Simulation summary

IrP (P63/mmc, hexagonal), spin-paired calculation | GGA-PBE | bulk modulus 224 GPa
La2LiRh2 (P4/mbm, tetragonal) | r2SCAN+rVV10 | density 7.20 g/cm³ | energy above competing phases 117 meV/atom | cohesive energy 4.85 eV/atom | states at Fermi level 0.56 per eV per atom
HfLuO6Ta (Pna21, orthorhombic) | G0W0 from r2SCAN | least direct gap by G0W0 from r2SCAN 6.44 eV | excess of the least direct gap over the band gap by G0W0 from r2SCAN 0.01 eV
CdPt(CN)4 (Immm) | r²SCAN | volume 18.2 Å³ per atom
Co4Li3MgO8 (R-3m, rhombohedral) | r2SCAN+U | density 5.03 g/cm³ | energy above competing phases 23 meV/atom
MnF4 (Fdd2) | r2SCAN+rVV10 | density 3.53 g/cm³ | cohesive energy 3.90 eV/atom
BrCl3O4Tb4 (P4mm, tetragonal) | GGA-PBE | energy of formation -3.04 eV per atom
Cs4Na2TlP3 (Fmm2) | r²SCAN | net moment 0.00 μB per atom
trirutile-type F6FeLiMg (P42nm, tetragonal) | r2SCAN+U | volume 10.8 Å³ per atom
Na8Fe3S8 (C2) | GGA-PBEsol | volume 20.7 Å³ per atom
O8P2RhRu (C2/m, monoclinic) | r²SCAN | calculated band gap 0.68 eV
β-Mn2O7V2 | r²SCAN | density 3.94 g/cm³ | cohesive energy 5.67 eV/atom [measured: density 3.8 g/cm³ (thortveitite type, X-ray)]